Q: What does B3LYP-D4/C-PCM give for the second intermediate in the aqueous cleavage of the Si-Ge bond of Si(SiH3)2(OH)-GeH3 (a cluster model of SiGe) by OH⁻ (3 further explicit waters, etchant at 1 mol/L, associative path; at this point: with the bond broken and a new group on the center)?
A: The length of the Si–Ge bond to the leaving group is 4.226 Å.